First-principles data

r²SCAN predicts that the (O_{i}–Zr_{Y}) defect complex in C-type Y2O3 (charge -2, C1 symmetry) has an O–Zr bond length at the defect of 2.063 Å and a total spin moment m_spin of 1 μ_B.